We ran r²SCAN on La₃Pd₃Al in Cmcm and found that its orbital-resolved DOS at E_F for La 5d (eV⁻¹ per La atom) is 1.02, its orbital-resolved DOS at E_F for La 4f (eV⁻¹ per La atom) is 0.095, its orbital-resolved DOS at E_F for Pd 4d (eV⁻¹ per Pd atom) is 0.20 and its orbital-resolved DOS at E_F for Al 3p (eV⁻¹ per Al atom) is 0.94.